First-principles data

At the r²SCAN + T-matrix and Boltzmann transport level, Co at the Si position in 4H-SiC (polytype 4H, Si h-site, defect charge -2, spin 2S = 3, no carrier-phonon scattering, N_def = 1×10²⁰ cm⁻³) (remark: this method missed its lab check on dopants that give free carriers; the defect's scattering is probably a little low; leaves out scattering by the defect's spin or reorientation) shows an average phonon-defect scattering rate at 2 THz due to force-constant changes only of 0.066 ns⁻¹, an average phonon-defect scattering rate at 3 THz due to force-constant changes only of 0.34 ns⁻¹, an average phonon-defect scattering rate at 4 THz due to force-constant changes only of 1.2 ns⁻¹, an average phonon-defect scattering rate at 6 THz due to force-constant changes only of 11 ns⁻¹, an average phonon-defect scattering rate at 8 THz due to force-constant changes only of 100 ns⁻¹ and an average phonon-defect scattering rate at 12 THz due to force-constant changes only of 81 ns⁻¹.